Simulation summary

At the r2SCAN level, an In atom (bonded to 6 O at 2.07 to 2.37 Å) in amorphous In2O3 (defect-free, quenched sample 6) (remark: such values missed their lab check, which had only other elements; a learned potential made the glass) shows a C_Q(¹¹⁵In) of -123 MHz and an asymmetry parameter of the nuclear quadrupole interaction of 0.64.

According to RPBE//r²SCAN+rVV10, F/Nb(110) with 1.1 F atoms nm⁻² adsorbed on the originally clean surface (0.92 nm² surface cell) (remark: r2SCAN+rVV10 missed its lab check on level shifts) has a Φ of 4.32 eV and a work-function difference, modified minus unmodified surface of -0.06 eV.

According to r²SCAN ΔSCF on r²SCAN+rVV10 geometries, an Al atom (bonded to 2 C and Cl, and to 3 W of the surface) of intact adsorbed AlMe2Cl on adsorbate-free W (110) facet (coverage 0.88 × 10¹⁴ cm⁻²) (remark: not checked against measurements; at best metastable, as a reacted form is lower) has a ΔBE(Al 2p3/2) vs. Al bonded to 2 C and Cl in AlMe2Cl(g) (adsorbate-free surface work function added) of -2.83 eV, an initial-state part of the Al 2p3/2 shift (relative to Al bonded to 2 C and Cl in gaseous AlMe2Cl, after adding the adsorbate-free surface's work function) of 0.14 eV and a final-state (screening) part of the Al 2p3/2 shift (relative to Al bonded to 2 C and Cl in gaseous AlMe2Cl, after adding the adsorbate-free surface's work function) of -2.97 eV.

According to transition-state theory on PBEsol with r²SCAN+rVV10's prefactor, a single Bi adatom on bare α-Al2O3(0001) (remark: the same calculation in r2SCAN+rVV10 missed its lab check on barriers) has an adatom hop rate per path along the easy diffusion direction at 25 °C of 180000 s⁻¹, an adatom hop rate per path along the easy diffusion direction at 100 °C of 4.2e+06 s⁻¹, an adatom hop rate per path along the easy diffusion direction at 250 °C of 1.5e+08 s⁻¹ and an adatom hop rate per path along the easy diffusion direction at 400 °C of 1.1e+09 s⁻¹.

At the LAK on r²SCAN geometries level, amorphous Ga2O3 (defect-free) (remark: such values missed their lab check; a learned potential made the glass) shows a site-averaged absolute NQCC (C_Q) of O-17, mean across 8 quenched structures of 4.82 MHz, a mean absolute C_Q(¹⁷O), min. of 8 quenched samples of 4.68 MHz, an average magnitude of the ¹⁷O quadrupole coupling constant C_Q, highest of 8 melt-quenched structures of 4.97 MHz, a 1σ dispersion of the mean absolute C_Q(¹⁷O) over 8 quenched samples of 0.09 MHz, a gallium-71 mean absolute C_Q (average of 8 quenched samples) of 16.7 MHz and an average magnitude of the ⁷¹Ga quadrupole coupling constant C_Q, minimum of 8 quenched samples of 16.1 MHz.

At the HSE06 level, As on Mg's site in Mg3CdTe4 [P-43m] (an ordered alloy) shows a 0–0 transition energy for hole capture starting from charge state 0 of 1.65 eV, a Franck–Condon shift for hole capture at charge 0 of 0.87 eV, a mean phonon energy ħω for hole capture at q = 0 of 16 meV, a lower limit on the Huang–Rhys factor for hole capture by a center of charge 0 of 53.6, a ΔE_b (classical, nonradiative hole capture, q = 0) of 0.18 eV and a luminescence peak if a centre of charge 0 captures a hole radiatively of 0.78 eV.

According to LAK on r²SCAN geometries, InGaZnO4 (R3m) doped with strontium to 7.7×10²⁰ atoms/cm³ (6.25% of the zinc sites) (crystal with separate Ga and Zn layers, neutral dopants in a periodic supercell, undoped r2SCAN lattice parameters, C_s site symmetry, without SOC) (remark: not checked against measurements) has a no. of free carriers per dopant (host conduction or valence band) of 0.00.

According to optB88-vdW//rev-vdW-DF2, the reaction CH3CH2OH* → CH3CHOH* + H* on Ru(0001) precovered with 2.9 CH2CHCH2 per nm² (1.02 nm² cell) (remark: not checked against measurements) has a reaction energy at infinite separation of the adsorbed species of -0.04 eV.

At the rev-vdW-DF2//r²SCAN+rVV10 level, InMe3 adsorbed on GaN(10-10), with one F on each top Ga and one H on each top N (1.01 intact molecules per nm²) (remark: not checked against measurements; at best metastable, as a reacted form is lower in r2SCAN+rVV10) shows an E_ads (negative for stable adsorption) of -0.69 eV.

At the r2SCAN level, a N dopant on an O site adjacent to a N dopant on an O site in rhombohedral LaAlO3 [R-3c, no. 167] (charge +2, C1 symmetry, local vibrational mode: the only one, mainly a stretch of N-N) shows a proportion of the vibrational mode's kinetic energy carried by one atom of the defect's nitrogen pair of 0.52, a mode kinetic energy fraction on the second of the defect's two N atoms of 0.48 and a vibration angle from the c-axis for one of the two defect N atoms of 34 °.

At the HSE06 on r²SCAN geometries level, a Ga atom (bonded to 4 O; 3.90 Å from the defect) at interstitial H (charge +1; as a hydroxyl; nearest metals Ga at 2.5 Å, Ga at 2.5 Å, Ga at 3.3 Å, Zn at 3.4 Å and Ga at 3.5 Å) in a-In–Ga–Zn–O with cation ratio In:Ga:Zn = 1:3:2 (remark: such values missed their lab check; a learned potential made the glass; the sign means little, as η is near 1) shows a C_Q (e²qQ/h) of ⁷¹Ga of 21.0 MHz.

According to optB88-vdW//rev-vdW-DF2, the reaction Al(dmap)(CH3)* → Al(dmap)* + CH3* on Al-terminated NiAl(100) (dmap: 1-dimethylamino-2-propoxide) (remark: the same calculation in rev-vdW-DF2 missed its lab check; no saddle was found on the path) has a barrier along the proposed path, relative to the adsorbed reactant of 0.27 eV.

At the r2SCAN level, an O atom (neighbours Ga at 1.83 Å (which has 4 O), Ga at 1.90 Å (3 O), In at 2.11 Å (5 O); 2.42 Å from the defect) at an O vacancy holding one H (charge +1; as H on metal; the missing O was bonded to 1 In and 2 Ga; nearest metals Ga at 1.7 Å, In at 2.2 Å, Ga at 2.4 Å, In at 3.2 Å and Ga at 3.6 Å) in amorphous InGaO_x (In/Ga = 1/2) (remark: such values missed their lab check; a learned potential made the glass) shows a ¹⁷O quadrupole coupling C_Q (eQV_zz/h) of 4.68 MHz and an asymmetry parameter of the nuclear quadrupole interaction of 0.21.

At the RPBE level, adsorbed Pd cluster of size n = 3 on Al(111) (most stable cluster geometry obtained, surface reaction not included) (remark: the same calculation in r2SCAN+rVV10 missed its lab check) shows an energy gain per atom on clustering of isolated adatoms (positive if clustering is favorable) of 0.07 eV, an E_detach (one atom to an isolated adatom) of 0.13 eV and a cohesive energy per atom of the adsorbed cluster, including its bonding to the surface, vs. free atoms (positive = bound) of 3.78 eV.

According to harmonic transition-state theory on RPBE//rev-vdW-DF2, the reaction Al(N(CH3)2)2(iPr-amd)* → Al(N(CH3)2)2* + iPr-amd* on Al/Cu-terminated η2-CuAl(001) (axes b < c < a) (iPr-amd: N,N'-diisopropylacetamidinate) (remark: DFT didn't follow the whole path) has a log10(k_1/s⁻¹), forward step, T = 200 °C of -7.5, a log10(k_1/s⁻¹), forward step, T = 300 °C of -4.2, a log10(k_1/s⁻¹), forward step, T = 400 °C of -1.8, a lg(k_rev/s⁻¹) at 300 °C, site-normalised, unit coverages of -9.1 and a base-10 logarithm of the reactive sticking coefficient at 300 °C of -24.0.

According to r²SCAN+rVV10 with HSE06 band edges, Rh on As's site in As2Se3 [C2/m] (on the 4i site with 6 Se neighbours at a mean 2.68 Å, in the growth that favours it most, with chemical potentials relative to the elements of -1.76 eV for Rh and -0.31 eV for As) (remark: not checked against measurements) has a defect formation energy of the +4 charge state for E_F at the valence band edge of 1.01 eV, a defect formation energy of the 0 charge state for E_F at the valence band edge of 0.36 eV and a defect formation energy E^f for a mid-gap Fermi level of 0.36 eV.

According to TASK on r²SCAN geometries, Ge-doped AlAs (F-43m, 3.4×10²⁰ cm⁻³, 1.56% of As sites substituted) (periodic neutral impurities, r2SCAN lattice of the undoped host, spin-orbit coupling neglected) (remark: not checked against measurements; its carriers are neither clearly free nor bound) has a doping-induced conduction band edge shift (aligned at the host cores) of 0.020 eV, an unfolded spectral weight of the conduction band minimum of 100 %, a Ge character at the bottom of the conduction band of 0.5 % and a CBM exchange splitting ΔE_ex (minority − majority) of 0.001 eV.

According to HSE06, a N self-interstitial adjacent to an Y dopant on an Al site in AlN (charge 0, spin 1/2, about Cs symmetry, nucleus: Al with 4 N at 1.79 to 1.88 Å, 1.79 Å from the atom with the most spin, mean of 2 alike) (remark: the isotropic part lacks core polarization) has an isotropic component of the aluminum-27 hyperfine interaction of 28.9 MHz and a ²⁷Al anisotropic hyperfine constant b (A∥ = a + 2b) of 6.58 MHz.

At the binary-encounter-Bethe (BEB) theory on G0W0 levels//ωB97X-D3(BJ) level, gaseous CuEt (name: ethylcopper) (remark: not checked against measurements) shows a peak total electron-impact ionisation cross-section of 10.6 Å² and an electron ionization (EI) cross-section peak energy of 86 eV.

According to r²SCAN+rVV10 on rescaled rev-vdW-DF2 geometries, Pd in place of one Ir atom 0.8 Å below the Si-terminated IrSi(011) surface (axes b < a < c) (remark: the same calculation in rev-vdW-DF2 missed its lab check on pure metals) has an E_sub (Pd replacing Ir, solid Pd and Ir as references) of -0.26 eV and a ΔE_seg (this site minus the equivalent site at 3.5 Å depth) of -0.21 eV.

At the harmonic transition-state theory on r²SCAN+rVV10//rev-vdW-DF2 level, the reaction AlH3(N(CH3)3)* → AlH3* + N(CH3)3* on Al/Co-terminated CoAl(110) precovered with 6.6 Cl per nm² (surface cell area 0.91 nm²) (remark: the same calculation in rev-vdW-DF2 missed its lab check on clean surfaces' barriers; the layer rearranges into a higher form than its reference, and a lower one may exist; no saddle was found on the path; the slab's lower magnetic state isn't used; may be too fast, as any rise to the separated fragments isn't counted) shows a log10(k_1/s⁻¹), forward step, T = 200 °C of 4.9, a log10(k_1/s⁻¹), forward step, T = 300 °C of 6.9 and a log10(k_1/s⁻¹), forward step, T = 400 °C of 8.3.

According to RPBE-D3//r²SCAN+rVV10, Zr(NMe2)4 adsorbed on β-Si3N4(0001) with 6.0 OH and 6.0 NH per nm² (0.67 intact molecules per nm²) (remark: not checked against measurements; the surface is metastable, as it has a lower form; at best metastable, as a reacted form is lower in r2SCAN+rVV10) has an E_ads (negative for stable adsorption) of -0.95 eV.

At the transition-state theory with Eckart tunneling on ωB97M-V//ωB97X-D3(BJ) level, WBr4I + HI → WBr3I2 + HBr (gas-phase protonolysis) (remark: this method missed its lab check on rates; strong spin-orbit coupling is left out) shows a base-10 logarithm of the high-pressure-limit probability of reaction per collision at 100 °C of -8.4, a base-10 logarithm of the high-pressure-limit probability of reaction per collision at 200 °C of -7.5, a base-10 logarithm of the high-pressure-limit probability of reaction per collision at 300 °C of -7.0 and a base-10 logarithm of the high-pressure-limit probability of reaction per collision at 400 °C of -6.6.

According to RPBE + transition-state theory with a kT/h prefactor, a Si dangling bond (backed by three Si, a centre of the Pb family) near the interface of SiO2 on Si(001) (0.9 Å into the Si from interface 1, total charge 0, reaction: Si-H + H2O → Si-OH + H2) (remark: one path at one site in one model; the reactants have a lower arrangement; not checked against measurements) has a decadic logarithm of the forward rate constant in 1/s, corrected for zero-point energy, at 125 °C of 0.4 and a decadic logarithm of the forward rate constant in 1/s, corrected for zero-point energy, at 400 °C of 5.7.